| crystal | symmetry | case | theory | remark | ΔE_sub [eV] |
|---|---|---|---|---|---|
| As2 In4 P1 Sb1 | P3m1, trigonal | phosphorus-site selenium, sublattice concentration 1/4 | LAK | doubtful: it includes the strain energy of another functional's geometry | -0.06 |
| S3 Se1 Ti1 Zr1 | P3m1, trigonal | sulfur-site phosphorus (site 2 of 3), sublattice concentration 1/12 | DFT (r2SCAN) | doubtful: it includes the strain energy of another functional's geometry | 2.57 |
| ordered Ge0.25Sn0.75O2 | Immm, orthorhombic | oxygen-site nitrogen (site 3 of 3), sublattice concentration 1/16 | DFT (PBE) | - | 4.34 |
| C1 N5 Ti6 | P-1, triclinic | nitrogen-site boron (site 1 of 3), sublattice concentration 1/10 | DFT (PBEsol) | - | 2.78 |
| Ag1 Al5 Ta2 | P4/mmm, tetragonal | silver-site copper, sublattice concentration 1/4 | PET-MAD-S 1.6 (machine-learned potential) | - | -0.86 |
| ordered GaSe0.5S0.5 | P-6m2, hexagonal | selenium-site antimony, sublattice concentration 1/8 | PET-OMat-S+D3(BJ) (machine-learned potential) | - | 2.05 |
| Pt2Ge | P31m | Sb substituting for Ge (site 2 of 2), 1 in 9 | WC | doubtful: it includes the strain energy of another functional's geometry | 1.07 |
| galena (lead sulfide) | Fm-3m, cubic | sulfur-site chlorine, sublattice concentration 1/16 | PET-OMAD-S (machine-learned potential) | - | -0.38 |
| CdGeO3 | R-3c | Ga substituting for Ge, 1 in 8 | PET-OMat-S (machine-learned potential) | - | 0.20 |
| palladium monosilicide | P2_13, cubic | silicon-site tin, sublattice concentration 1/16 | DFT (r2SCAN) | - | 0.24 |
| Al1 In1 Mg1 O4 | R3m, rhombohedral | aluminum-site tin, sublattice concentration 1/4 | PET-OMat-S+D3(BJ) (machine-learned potential) | - | 4.96 |
| silicon | - | substitutional indium atom, sublattice concentration 1/54 | DFT (PBEsol) | - | 1.44 |